second transition state for Ge–Sn bond breaking in GeSn wet etching by aqueous F⁻ (cluster model GeH2(OH)-SnH3), 3 further explicit waters, etchant at 1 mol/L, direct path with no adduct; at this point: H transfer by ωB97M-V/SMD//B3LYP-D4 => net atomic charge of the germanium centre from intrinsic atomic orbitals 1.19 e, intrinsic atomic orbital (IAO) charge of the departing tin 0.22 e
beta-Si3N4 (0001) surface bearing 6.0 NH2 and 6.0 NH per nm², etch step (*N)2(*NH)Si(NH2) + HF(g) + H2O(g) → (*N)2SiF(NH2)···*NH2 + H2O(g) (HF adding across the Si-N back bond (to *NH), with H2O as the proton's relay), 1.50 nm² cell by transition-state theory on HSE06-D3(BJ)//r²SCAN+rVV10 (remark: r2SCAN+rVV10 missed its lab check on barriers; a lower path may exist; the products lie above the transition state) => log10 of the surface reaction rate constant in s⁻¹ at 25 °C, from the adsorbed state -11.7, log10 of the surface reaction rate constant in s⁻¹ at 250 °C, from the adsorbed state -1.5, log10 of the surface reaction rate constant in s⁻¹ at 600 °C, from the adsorbed state 3.9
amorphous In-Ga-Zn-O (In:Ga:Zn = 1:3:2), O atom (bonded to 2 Ga and 1 Zn; 3.43 Å from the defect) at an O vacancy holding one H (charge -1; as H on metal; the missing O was bonded to 2 In, 1 Ga and 1 Zn; nearest metals Ga at 2.1 Å, In at 2.2 Å, Zn at 2.2 Å, In at 2.4 Å and Zn at 3.2 Å) by HSE06 on r²SCAN geometries (remark: such values missed their lab check; a learned potential made the glass; it may ionize in a larger cell; metals trap two of the electrons, and in HSE06 such forms are almost never as stable as charge +1; the sign means little, as η is near 1) => C_Q(¹⁷O) -3.12 MHz
GaAs(110) (clean surface), surface Ga atom (bonded to 3 As, and to O of the adsorbate; 0.4 Å below the adsorbate-free surface's top heavy atom) beside intact adsorbed hexafluoroacetylacetone (enol), coverage 0.74 per nm² by r²SCAN ΔSCF on r²SCAN+rVV10 geometries (remark: its lab check passed, but had no case like this; its calibration, in a metal, may not carry over) => Ga 2p3/2 binding energy (referenced to the vacuum level of the adsorbate-free surface, calibrated to one measured line) 1121.84 eV
amorphous InGaZnO4 of low density (5.24 g/cm³), In atom (bonded to 4 O; 3.17 Å from the defect) at an O vacancy with one H 3.1 Å away (charge -1; as H on metal; the missing O was bonded to 1 In, 2 Ga and 1 Zn; the metals nearest to the vacant site are Zn at 1.6 Å, In at 2.0 Å, Ga at 2.3 Å, In at 3.2 Å and Ga at 3.4 Å) by r2SCAN meta-GGA (remark: such values missed their lab check, which had only other elements; a learned potential made the glass; it may ionize in a larger cell; metals trap two of the electrons, and in HSE06 such forms are almost never as stable as charge +1) => ¹¹⁵In nuclear quadrupole coupling constant (C_Q) 244 MHz, electric-field-gradient (EFG) asymmetry η 0.38
initially bare GaN(10-10), after replacing 4.1 N per nm² by 3 F each, reaction N(surface) + 3 HF(g) → 3 F(surface) + NH3(g), 0.99 nm² cell by HSE06//r²SCAN+rVV10 (remark: not checked against measurements) => mean energy change of the reaction on going from zero to this coverage -3.18 eV, mean differential reaction energy over the coverage step from 3.0 per nm² to this coverage -2.74 eV
Si2N2O (amorphous), reaction Si-N + CH3OH → Si-OCH3 + H-N of one molecule with one Si-N bond, at one 1.72 Å bond picked as typical, with the attacked Si bonded to 4 N, and the leaving N to 3 Si at angles of 118° and 128° to the bond by r²SCAN+rVV10 (remark: barely checked against measurements; a learned potential made the glass; other bonds change too; probably about 0.2 eV too low, to judge by coupled cluster on molecules; the attacked bond doesn't fully break) => transition-state energy relative to the gas-phase molecule and pristine glass 3.31 eV, barrier to reaction from the molecule's energetically most favourable state beside the bond 0.66 eV
amorphous In-Ga-Zn-O (In:Ga:Zn = 3:2:1), Ga atom (with a share of the trapped electrons; neighbours O at 1.90, 1.94, 1.96 and 2.14 Å; nearest metal In at 2.60 Å; 2.17 Å from the defect) at an O vacancy with one H 2.3 Å away (charge -1; as H on metal; the missing O was bonded to 2 In and 2 Ga; the metals nearest to the vacant site are In at 1.8 Å, Ga at 2.2 Å, In at 2.4 Å, Ga at 2.4 Å and In at 2.8 Å) by LAK ΔSCF on r²SCAN geometries (remark: not checked against measurements; a learned potential made the glass; metals trap two of the electrons, and in HSE06 such forms are almost never as stable as charge +1; without the cell's charged background, about 0.2 eV higher per unit of positive charge) => Ga 2p XPS binding energy shift vs. the mean over Ga atoms in the defect-free film 0.00 eV
Ca+Sn co-substituted AlN in the zinc blende structure (cation site fractions: Ca 8.33%, Sn 8.33%), stress-free, one quasi-random Al40Ca4Sn4N48 cell by r²SCAN+rVV10 => average QTAIM atomic charge of Al 2.49 e, average QTAIM atomic charge of Sn 1.98 e, average QTAIM atomic charge of Ca 1.42 e, average QTAIM atomic charge of N -2.35 e
Ca-Ti co-doped wurtzite GaN with 8.33% Ca and 8.33% Ti on the cation sites, (0001) film at +2% biaxial strain, one quasi-random Ga40Ca4Ti4N48 cell, uniform polarization reversal through the layered hexagonal structure by r2SCAN meta-GGA (remark: not checked against measurements) => polarization reversal barrier 363.5 meV per formula unit, energy difference between the reversed and initial states at fixed dopant positions 9.3 meV per formula unit, half the switched polarization along c 119.7 μC/cm2
amorphous sp²-bonded BN, reaction B-N + HBr → B-Br + H-N of one molecule with one B-N bond, at one 1.45 Å bond picked for a low transition state, with the attacked B bonded to 3 N, and the leaving N to 3 B at angles of 112° and 115° to the bond by r²SCAN+rVV10 (remark: the glass is a bond-switching model) => calculated zone-center band gap of the bare supercell before adding the molecule 2.40 eV
SiOC(CH3)(CHC(CH3)(O)) adsorbed on Sc/Si-terminated ScSi(010) (axes c < a < b) by rev-vdW-DF2 => minimum adsorbate–surface O–Sc distance 2.01 angstrom, minimum adsorbate–surface C–Sc distance 2.46 angstrom, shortest bond between an Si atom of the adsorbate and an Si atom of the surface 2.39 angstrom, minimum adsorbate–surface Si–Sc distance 2.75 angstrom, max. C-C bond length (adsorbate) 1.52 angstrom, r_max(C–O), adsorbate-internal bonds 1.43 angstrom